DFT results

| Formula | Symmetry | System | Theory | Remark | Surface formation energy [J m⁻²] |
|---|---|---|---|---|---|
| CHf2Rh6 (111) | No. 225 | 13.7 Å thick | PET-OMAD-S (machine-learned potential) | - | 2.17 |
| Ba2S3Sr (100) | No. 71 | 11.0 Å thick | vdW-DF3-opt2 | doubtful: it includes the strain energy of another functional's geometry | 0.88 |
| AlCNbZr (10-10) | No. 164 | 8.3 Å thick | MACE-MPA-0 (machine-learned potential) | - | 2.32 |
| WIr3 | Pm-3m | (111) surface, 6.7 Å film | DFT-PBEsol | - | 2.77 |
| Ti7Ni6 | R-3m | (10-11) surface, 12.3 Å film | DFT-PBEsol | - | 2.54 |
| NbFe2In | Fm-3m | (110) surface, 8.6 Å film | DFT (LDA) | doubtful: it includes the strain energy of another functional's geometry | 2.67 |
| AgScSrTe3 (001) | No. 11 | 9.5 Å thick | hybrid DFT (HSE06) | - | 0.26 |
| PdZn8 (110) | No. 139 | 11.5 Å thick | BEEF-vdW | doubtful: it includes the strain energy of another functional's geometry | 0.91 |
| AlNi2Ta (110) | No. 225 | 6.3 Å thick | r2SCAN+rVV10 | - | 2.50 |
| BiCaCu (010) | No. 62 | 11.5 Å thick | PBEsol+D3(BJ) | doubtful: it includes the strain energy of another functional's geometry | 1.33 |
| La3Ni2Si3 (010) | No. 63 | 10.9 Å thick | DFT-PBEsol | - | 0.94 |
| MoAs2 | C2/m | (010) surface, 9.8 Å film | rev-vdW-DF2 | doubtful: it includes the strain energy of another functional's geometry | 1.63 |
| CuInS2 (010) | No. 62 | 9.5 Å thick | BLYP | doubtful: it includes the strain energy of another functional's geometry | 0.19 |
| ordered InP0.25As0.75 (11-20) | No. 166 | 5.9 Å thick | DFT (r2SCAN) | - | 0.74 |
| LaSeTeTl (11-20) | No. 160 | 8.9 Å thick | rSCAN | doubtful: it includes the strain energy of another functional's geometry | 0.50 |
| Al3Co (0001) | No. 194 | 7.5 Å thick | hybrid DFT (HSE06) | doubtful: it includes the strain energy of another functional's geometry | 1.80 |
| AuAsTe | C2/m | (100) surface, 17.7 Å film | DFT (r2SCAN) | - | 0.26 |
| O4PtSn (100) | No. 65 | 13.1 Å thick | BEEF-vdW | - | 1.36 |
| Sc3BiTe2 | Immm | (001) surface, 18.6 Å film | DFT-PBEsol | - | 0.79 |
| CoPSe (001) | No. 198 | 8.3 Å thick | PET-OMat-S (machine-learned potential) | - | 0.95 |
| AuMoTi2 (110) | No. 225 | 4.5 Å thick | TM | doubtful: it includes the strain energy of another functional's geometry | 2.30 |
| BaPtBi3 | Pmn21 | (010) surface, 13.1 Å film | hybrid DFT (HSE06) | doubtful: it includes the strain energy of another functional's geometry | 0.28 |
| BaAg2GeS4 | I222 | (001) surface, 11.9 Å film | hybrid DFT (HSE06) | - | 0.27 |
| MgAl2B6 | P6/mmm | (10-10) surface, 9.1 Å film | DFT (r2SCAN) | - | 2.83 |
| Al2HfSc4 (0001) | No. 166 | 7.3 Å thick | optB88-vdW | doubtful: it includes the strain energy of another functional's geometry | 1.30 |
| Hf5Zn (010) | No. 65 | 6.5 Å thick | DFT (r2SCAN) | - | 2.18 |
| CuHf4Zn (110) | No. 123 | 6.7 Å thick | TM | doubtful: it includes the strain energy of another functional's geometry | 2.32 |
| AlBP2 (100) | No. 31 | 8.6 Å thick | MACE-MPA-0 (machine-learned potential) | - | 0.44 |
| Ag2SnTe3 (010) | No. 43 | 13.5 Å thick | PET-OMat-S (machine-learned potential) | - | 0.25 |
| Cd2Th (10-11) | No. 191 | 13.3 Å thick | mBEEF | doubtful: it includes the strain energy of another functional's geometry | 0.90 |
| AuInZr (11-20) | No. 194 | 9.6 Å thick | r2SCAN+SOC | doubtful: it includes the strain energy of another functional's geometry | 1.22 |
| CoLaN3 (010) | No. 12 | 8.0 Å thick | DFT (r2SCAN) | - | 0.84 |